First-principles data

Task: estimate the r2SCAN+rVV10 result for CaAuAl [Pnma].
Answer: Vzz(Al) -0.85 10²¹ V/m², EFG asymmetry parameter η at Al 0.73 and highest zero-field quadrupole transition frequency of aluminum-27 0.83 MHz

Q: What does r2SCAN+rVV10 give for NbAuAl [P63/mmc]?
A: The Vzz(Al) is 2.75 10²¹ V/m², the EFG asymmetry parameter η at Al is 0.00 and the highest zero-field quadrupole transition frequency of aluminum-27 is 2.93 MHz.

Task: estimate the r2SCAN+rVV10 result for LaPt2Al3 [P6/mmm].
Answer: Vzz(Al) -1.94 10²¹ V/m², EFG asymmetry parameter η at Al 0.38 and highest zero-field quadrupole transition frequency of aluminum-27 2.01 MHz

Q: What does r2SCAN+rVV10 give for Lu3Al2 [P4/mbm] (element: Al)?
A: The Vzz(Al) is 2.32 10²¹ V/m², the EFG asymmetry parameter η at Al is 0.30, the ²⁷Al QCC is 8.23 MHz and the highest zero-field quadrupole transition frequency of aluminum-27 is 2.43 MHz.

Q: What does r2SCAN+rVV10 give for ReAlSi [I4mm]?
A: The Vzz(Al) is -2.28 10²¹ V/m², the EFG asymmetry parameter η at Al is 0.00, the highest zero-field quadrupole transition frequency of aluminum-27 is 2.42 MHz and the ²⁷Al QCC is 8.07 MHz.